Calculated properties

crystal, symmetry, system, method, result
Ta3Nb4 (110), No. 139, t_film = 11.6 Å, SevenNet-l3i5 (machine-learned potential), E_surf 1.92 J m-2
MnRuIrGe, F-43m, "(110) surface, 6.3 Å film", r2SCAN meta-GGA, E_surf 1.88 J m-2
Al2CS, P-4m2, "Sn substituting for Al, 1 in 16", DFT (PBEsol), calculated width of the largest electronic gap close to EF 0.280 eV; calculated occupied-unoccupied gap 0.000 eV
Sc4RhCo2Zn, No. 166, "Ir_Co, 25% Ir substitution", DFT-LDA, density of states within about 0.4 eV of the Fermi energy 0.601 states/eV per atom; net spin magnetic moment per cell 0.001 μB; largest single-site spin moment (m_max) 0.000 μB